Calculated properties

Within r2SCAN+rVV10, PuSbTe (P4/nmm) is found to have a density of states at the Fermi energy including spin-orbit interaction of 0.15 per eV per atom.
Within r2SCAN meta-GGA, Y₂BiO₂ (I4/mmm) is found to have a density of states at the Fermi energy including spin-orbit interaction of 0.13 per eV per atom.
Within r2SCAN meta-GGA, Li₂HgPb₅ (Cmcm) is found to have a density of states at the Fermi energy including spin-orbit interaction of 0.41 per eV per atom.
Within r2SCAN+rVV10, RbYbS₂ (R3̄m) is found to have a density of states at the Fermi energy including spin-orbit interaction of 0.51 per eV per atom.
Within r2SCAN meta-GGA, α-Sn (Fd-3m) is found to have a density of states at the Fermi energy including spin-orbit interaction of 0.013 per eV per atom.
Within r2SCAN+rVV10, CsYbSe₂ (P6₃/mmc) is found to have a density of states at the Fermi energy including spin-orbit interaction of 0.82 per eV per atom.
Within r2SCAN meta-GGA, La₅Pt₂O₁₂ (C2/m) is found to have a density of states at the Fermi energy including spin-orbit interaction of 0.42 per eV per atom and a SOC-corrected cohesive energy of 6.08 eV/atom.
EuIrSn2 (Cmcm) was studied in r2SCAN meta-GGA, where its density of states at the Fermi energy including spin-orbit interaction equals 0.75 per eV per atom.